First-principles data

Crystal, Space group, Case, Theory, Remark, Result
CaCo4Sn6, -, "slab cut parallel to the (001) plane, about 9 Å thick (on the ordered crystal's own axes)", PBEsol, -, density of states within about 0.2 eV of the Fermi level 0.466 states/eV per atom
Co2NiCu3, "P3m1, No. 156", "(11-20) facet, 4.9 Å film", PBEsol, -, density of states within about 0.2 eV of the Fermi level 1.001 states/eV per atom; largest spin moment on one atom 1.912 μB
ScGeSe3, "Cmc2_1, No. 36", "isolated sheet, 2 layers", vdW-DF-C09, -, density of states within about 0.2 eV of the Fermi level 0.290 states/eV per atom
La3Si2C2, "I4/mmm, No. 139", "(100) facet, 9.5 Å film", LDA, -, density of states within about 0.2 eV of the Fermi level 0.758 states/eV per atom
Mg2Pd3Zn4, "C2/m, No. 12", -, MS-PBEl, -, density of states within about 0.2 eV of the Fermi level 0.287 states/eV per atom
BaIrGe, P4/nmm, "(100) surface, 8.4 Å film", HISS+SOC, doubtful, density of states within about 0.2 eV of the Fermi level 0.353 states/eV per atom
Hf3Ti3Ge2Si, "P-62m, No. 189", -, vdW-DF3-opt2, -, density of states within about 0.2 eV of the Fermi level 0.535 states/eV per atom
Fe5Pt5Pd2, -, "slab cut parallel to the (100) plane, about 12 Å thick (on the ordered crystal's own axes), with Ni for the outermost Fe", r2SCAN, -, density of states within about 0.2 eV of the Fermi level 0.628 states/eV per atom; spin polarisation near the Fermi level -38.55 %; largest spin moment on one atom 3.438 μB
CsCl-type OsAl, -, "(110) facet, 12.7 Å film", HSEsol, -, density of states within about 0.2 eV of the Fermi level 0.615 states/eV per atom
FePt3Ga, "C2/c, No. 15", "(001) facet, 4.4 Å film", PBEsol, -, density of states within about 0.2 eV of the Fermi level 0.665 states/eV per atom; spin polarisation near the Fermi level -32.54 %; largest spin moment on one atom 3.229 μB
MgLaYAl, -, "(110) film, about 8 Å thick, with Ce for the outermost La", MVS, -, density of states within about 0.2 eV of the Fermi level 0.583 states/eV per atom; spin polarisation near the Fermi level 32.60 %; largest spin moment on one atom 1.251 μB
Mn2Fe, C2/m, "(100) surface, 4.3 Å film", PBEsol, -, density of states within about 0.2 eV of the Fermi level 1.588 states/eV per atom